First-principles data

Q: What does hybrid DFT (HSE06) give for B on O's site in MgO (Fm-3m) (neutral, 3 unpaired electrons)?
A: The d(B–Mg) for the 6 closest Mg atoms is 2.21 Å and the B–Mg bond-stretching force constant (6 nearest Mg neighbours) is 5.4 eV/Å².